Simulation summary

PBEsol run on tetragonal TiTaRu2 (space group P4/mmm, no. 123), (110) biaxial strain, ε = -2% finished: lattice strain perpendicular to the (110) planes = 2.258 %
PBE run on rutile GeO2 (space group P42/mnm), +2.25% biaxial strain in the (110) plane finished: lattice strain perpendicular to the (110) planes = -0.645 %
PBE run on tetragonal Ba2PbHf3O9 (space group P4/mmm, no. 123), (110) biaxial strain, ε = -0.75% finished: lattice strain perpendicular to the (110) planes = 0.518 %
PBEsol run on tetragonal HfZr2TiO8 (space group I-42m, no. 121), (110) biaxial strain, ε = -2% finished: lattice strain perpendicular to the (110) planes = 2.583 %
LDA run on InLiO (space group P4/mmm), +0.8% biaxial strain in the (110) plane finished: lattice strain perpendicular to the (110) planes = -0.824 %
PBEsol run on tetragonal Ba2ZrSnO6 (space group P4/mmm, no. 123), (110) biaxial strain, ε = +1.2% finished: lattice strain perpendicular to the (110) planes = -0.669 %
PBE run on tetragonal Ti4CoNiCu2 (space group P4mm, no. 99), (110) biaxial strain, ε = +2.4% finished: lattice strain perpendicular to the (110) planes = -1.901 %
PBEsol run on tetragonal MnFe2Ni9 (space group P4/mmm, no. 123), (110) biaxial strain, ε = -1.5% finished: lattice strain perpendicular to the (110) planes = 1.125 %
LDA run on tetragonal BaCaTi2O6 (space group P4/mmm, no. 123), (110) biaxial strain, ε = +2.4% finished: lattice strain perpendicular to the (110) planes = -1.493 %
r2SCAN run on tetragonal Cd2SO (space group P4/mmm, no. 123), (110) biaxial strain, ε = +1% finished: lattice strain perpendicular to the (110) planes = -0.885 %
PBE run on Cs2RbF3 (space group I4/mmm), +2.4% biaxial strain in the (110) plane finished: lattice strain perpendicular to the (110) planes = -1.389 %
PBE run on BaPbTi2O6 (space group I4mm), -1% biaxial strain in the (110) plane finished: lattice strain perpendicular to the (110) planes = 0.822 %
PBEsol run on HfZrO4 (space group P-4m2), -1.6% biaxial strain in the (110) plane finished: lattice strain perpendicular to the (110) planes = 0.653 %
PBEsol run on tetragonal Ba3Si4 (space group P4_2/mnm, no. 136), (110) biaxial strain, ε = +0.75% finished: lattice strain perpendicular to the (110) planes = -0.597 %
r2SCAN run on tetragonal Pb2HfZrO6 (space group I4mm, no. 107), (110) biaxial strain, ε = +2% finished: lattice strain perpendicular to the (110) planes = -1.293 %
PBE run on tetragonal Co2ZrSi2 (space group I4/mmm, no. 139), (110) biaxial strain, ε = -1% finished: lattice strain perpendicular to the (110) planes = 0.610 %